Crystal & Space group & Theory & Result \\
\hline
RbKMnSe2S & No. 12 & r2SCAN+rVV10 & electron density of states mass 8.2 m_e; effective density of conduction states at 300 K 5.9e+20 per cm³; distance to the next conduction band of its spin 0.00 eV; hole mass 7.2 m_e; hole density of states mass 12 m_e; effective density of valence states at 300 K 1e+21 per cm³ \\
CaScInCl6 & No. 163 & r2SCAN+rVV10 & electron density of states mass 5.1 m_e; effective density of conduction states at 300 K 2.9e+20 per cm³; distance to the next conduction band 0.00 eV; hole mass 0.93 m_e; hole density of states mass 0.89 m_e; effective density of valence states at 300 K 2.1e+19 per cm³ \\
CsTlSnSe2 & No. 12 & r2SCAN+rVV10 & electron density of states mass 0.47 m_e; effective density of conduction states at 300 K 8e+18 per cm³; distance to the next conduction band 1.14 eV; hole mass 1.3 m_e; hole density of states mass 3.0 m_e; effective density of valence states at 300 K 1.3e+20 per cm³ \\
CsGeH3 & No. 62 & DFT-r2SCAN & electron density of states mass 0.90 m_e; effective density of conduction states at 300 K 2.1e+19 per cm³; distance to the next conduction band 0.00 eV; hole mass 1.3 m_e; hole density of states mass 1.3 m_e; effective density of valence states at 300 K 3.8e+19 per cm³ \\
KAlAs2O7 & No. 2 & DFT-r2SCAN & electron density of states mass 0.51 m_e; effective density of conduction states at 300 K 9.1e+18 per cm³; distance to the next conduction band 1.47 eV; hole mass 5.9 m_e; hole density of states mass 6.9 m_e; effective density of valence states at 300 K 4.5e+20 per cm³ \\
KTlIn2Cl8 & No. 82 & r2SCAN+rVV10 & electron density of states mass 5.6 m_e; effective density of conduction states at 300 K 3.3e+20 per cm³; distance to the next conduction band 0.29 eV; hole mass 4.5 m_e; hole density of states mass 8.1 m_e; effective density of valence states at 300 K 5.8e+20 per cm³ \\
InAsO4 (indium arsenate) & No. 88 & DFT-r2SCAN & electron density of states mass 0.23 m_e; effective density of conduction states at 300 K 2.9e+18 per cm³; distance to the next conduction band 3.96 eV; hole mass 4.3 m_e; hole density of states mass 15 m_e; effective density of valence states at 300 K 1.4e+21 per cm³ \\
BiInMoO6 & P-31c & DFT-r2SCAN & electron density of states mass 1.4 m_e; effective density of conduction states at 300 K 4.1e+19 per cm³; distance to the next conduction band 0.60 eV; hole mass 0.56 m_e; hole density of states mass 0.54 m_e; effective density of valence states at 300 K 1e+19 per cm³ \\